Simulation summary

At the DFT-r2SCAN level, PdSi6 (P-3m1) shows a ρ of 3.41 g/cm³, a decomposition energy ΔEd (compound minus competing phases) of 44 meV/atom, an E_coh of 4.69 eV atom⁻¹ and a DOS at EF of 0.11 per eV per atom.
At the DFT-r2SCAN level, ZnTc3W3Hf3 (P4mm) shows a shear modulus of elasticity of 101 GPa and a tensile modulus of 260 GPa.
According to DFT-r2SCAN, Co3Nb5 (P4/mmm) (remark: the magnetic order is undecided) has a net magnetization of 0.68 μ_B/atom.
According to r2SCAN+rVV10, Ta2BiS7 (P21/m) has a ρ of 6.13 g/cm³, a decomposition energy ΔEd (compound minus competing phases) of 77 meV/atom, an E_coh of 4.87 eV atom⁻¹ and a DOS at EF of 0.29 per eV per atom.
According to DFT-r2SCAN, TcTiO4 (Pnc2) has a ρ of 5.48 g/cm³, a decomposition energy ΔEd (compound minus competing phases) of 20 meV/atom and an E_coh of 6.19 eV atom⁻¹.
According to DFT-r2SCAN, RuAgLaO4 (Pmc21) has a net magnetization of 0.00 μ_B/atom.
At the DFT-r2SCAN level, Zn3Ba3N4 (C2/m) shows a formation energy per atom of -0.40 eV atom⁻¹.
According to r2SCAN+U, VLa2O5 (P21) has an average volume per atom of 12.8 Å3/atom.
When AlPO4 (berlinite, P3121) is measured, the density is 2.62 g/cm³ (calculated from X-ray cell). According to DFT-r2SCAN, AlPO4 (I41/a) (non-spin-polarized) has a ρ of 3.05 g/cm³ and an E_coh of 5.72 eV atom⁻¹.
At the r2SCAN+rVV10 level, Ag3ScSb2 (P-3m1) shows an average volume per atom of 21.2 Å3/atom.
At the DFT-r2SCAN level, V3CS2 (P63/mmc) shows a shear modulus of elasticity of 97 GPa and a tensile modulus of 235 GPa.
According to DFT-r2SCAN, Be2PN3 (Cmc21) has a formation energy per atom of -1.17 eV atom⁻¹.